fluorite-type germanium oxide by LDA => total energy with respect to the rutile-type structure 708.6 meV/atom
tetragonal rutile stannic oxide, started as Pnnm by TPSS => total energy with respect to the rutile-type structure 0.000 meV/atom
β-cristobalite SiO2 [I-42d] by revPBE+D3(BJ) => total energy with respect to the rutile-type structure -24.23 meV/atom